Simulation summary

Formula  Space group  System  Functional  Remark  Result
orthorhombic Cl5 Cs1 Na4  Immm, no. 71  -  PBEsol  without LO-TO splitting  highest phonon wavenumber at q = 0 (without LO–TO splitting) 224 cm⁻¹
tetragonal Hf2 Pd1 Sb3  P-4m2, no. 115  -  PBEsol  -  K0 116 GPa
orthorhombic Al2 N1 P1  Amm2, no. 38  -  rev-vdW-DF2  -  average volume per atom 15.2 Å³ per atom
monoclinic Te8 W5  C2/m, no. 12  at the lattice parameters of Cr5Te8  AM05  -  density of states N(E) averaged over approximately EF ± 0.4 eV 0.641 states/eV per atom
tetragonal Au1 Ba1 Mg1 Si2  I-4m2, no. 119  -  MACE-MPA-0 (machine-learned potential)  -  formation energy from the elements -0.44 eV/atom
monoclinic Mo1 S6 Ta1 W1  Cm, no. 8  (001) plane strained biaxially by -2%  r2SCAN+D3(BJ)  -  unit-cell edge length a 11.99 Å; cell parameter along the b axis 3.166 Å; unit-cell parameter c 9.592 Å; crystal density 6.839 g/cm3; average nearest-neighbor distance 2.405 Å; distance from tantalum to the closest atom in its first coordination shell 2.423 Å
Mg3SnSe4  I-42m  -  r2SCAN  -  formation energy from the elements -1.10 eV/atom
orthorhombic Bi1 Cd1 In1  Pnma, no. 62  -  r2SCAN  -  crystal density 8.687 g/cm3; average nearest-neighbor distance 3.128 Å; unit-cell edge length a 9.567 Å; cell parameter along the b axis 3.232 Å; unit-cell parameter c 10.79 Å; Cd-site bond length averaged over the 10 nearest neighbours 3.274 Å